Calculated properties

DFT (LDA) run on IrCoPbO6 in P312, neutral O interstitial, 27-atom cell (remark: doubtful: the cells may be in different spin or electronic states, so their differences needn't come from the stated change) finished: net spin magnetisation per cell = 0.699 Bohr magnetons
PBEsol+DMFT run on CuGaSiO4 in No. 24, neutral F_i center, 28-atom cell finished: maximum long-time d-shell magnetic moment in the paramagnetic phase = 0.000 Bohr magnetons, largest instantaneous d-shell magnetic moment = 0.153 Bohr magnetons
MACE-MPA-0 (machine-learned potential) run on Cu4Zn2SnGeSe8 in No. 38 finished: K0 = 57 GPa
SevenNet-0 (machine-learned potential) run on LaOBr in No. 129 (remark: doubtful: it relaxed to a cell whose proportions differ from the given one's by over 8%) finished: heat of formation = -3.09 eV per atom
DFT (PBEsol) run on titanium oxide Ti4O in No. 47, neutral v_Ti center (site 2 of 6), 30-atom cell, Ti-rich finished: ΔEf = 3.69 eV
hybrid DFT (HSE06) run on indium gallium aluminum antimonide In2GaAl3Sb6 in No. 156, neutral Ga_i center, 36-atom cell finished: computed widest gap in the density of states around EF = 0.604 eV, computed energy separation between the highest filled and lowest empty states = 0.000 eV
MS1 run on intermetallic Ir3Rh in No. 221 (remark: doubtful) finished: mean Fermi velocity ⟨vF⟩ = 5.895 10⁵ m/s
MS-B86bl run on Hf3W3C4Si2 in No. 156 (remark: doubtful: it includes the strain energy of another functional's geometry) finished: heat of formation = -0.35 eV per atom